Computed values

Within r2SCAN meta-GGA, chalcopyrite ZnGeAs2 (space group I-42d) is found to have an a of 5.682 Å and a unit cell dimension c of 11.18 Å. In experiments on ZnGeAs2 (I-42d), a = 5.672, c = 11.153 Å (chalcopyrite, 298 K). Ca<sub>Pd</sub> in PdSe<sub>2</sub> (space group Pa-3) (1 of 16 replaced) was studied in r2SCAN meta-GGA, where its energy of substitution equals -2.7 eV. Within AM05, W<sub>In</sub> in alpha-InCuSe<sub>2</sub> (1 of 10 replaced) is found to have a computed gap between the highest occupied and lowest unoccupied levels of 0.000 eV. Ga<sub>2</sub>Co<sub>3</sub>V (space group P4/mmm) was studied in PBEsol+DMFT, where its highest long-lived on-site d-electron moment in the paramagnetic (PM) phase equals 0.362 μ_B, its largest equal-time local magnetic moment of any d shell equals 1.900 μ_B and its m*/m<sub>band</sub> equals 1.478.